r2SCAN meta-GGA predicts that the Si_In–V_P complex in indium monophosphide (charge 0, Cs symmetry, local vibrational mode: the 6th highest of 6, in a phonon gap) has a kinetic energy distribution (KED) fraction for the Si atom in the defect of 0.29, a mode KE fraction on one P at 2.36 Å from defect Si (higher of 2 values) of 0.10, a lower of the kinetic energy distribution (KED) fractions for the 2 phosphorus atoms 2.36 Å from the defect's silicon of 0.10, a normalized kinetic energy distribution (KED) weight of the In atom contributing most to the mode out of 3 nearby of 0.07, a squared amplitude of the normalised mass-weighted eigenvector on a nearby In atom (2nd largest value among 3 such atoms) of 0.07 and a modal KE fraction (nearby In, 3rd highest value of 3) of 0.06.

r2SCAN meta-GGA predicts that the C_Si–C_Si complex in 3C-carborundum (space group #216) (3C polytype, charge +2, Cs symmetry, local vibrational mode: the 6th highest of 6, mostly of atoms other than the defect's C and C, in a phonon gap) (remark: the structure may be metastable in r2SCAN) has a fractional contribution to the mode kinetic energy from one C neighbor 1.48 Å from the defect's C of 0.20, a fraction of the mode's kinetic energy on a nearby C atom (larger contribution of 2 such atoms) of 0.15, a normalised kinetic energy distribution (KED) weight of the C atom contributing less to the mode out of 2 nearby of 0.15, a fractional contribution to the mode's kinetic energy from one C neighbor 1.61 Å from the defect C (top contributor of 2 such neighbors) of 0.14 and a fractional contribution to the mode kinetic energy from the lesser contributor of 2 carbon atoms 1.61 Å from the defect's carbon of 0.14.